r2SCAN with half a core hole gives an O atom (neighbours Ga at 1.95 Å (which has 4 O), In at 2.15 Å (5 O), In at 2.20 Å (5 O), In at 2.31 Å (5 O)) in InGaZnO₄ in the amorphous state (non-defective cell, melt-quench realization 1, spectrum broadened by 1 eV, photon energies calibrated using the experimental ZnO peak) (remark: such values missed their lab check; a learned potential made the glass) an oxygen K-edge photoabsorption onset (defined by σ reaching 0.25 Mb) of 532.03 eV, an O K-edge absorption centroid position in the 528–548 eV window of 538.70 eV, a position of the 1st of 5 absorption peaks at the O K edge of 533.6 eV, an O K-edge absorption peak energy (2nd of 5 peaks) of 534.8 eV, an energy of the 3rd of 5 peaks in the O K-edge XAS spectrum of 536.2 eV and an oxygen K-edge absorption peak energy (4th of 5 peaks) of 541.4 eV.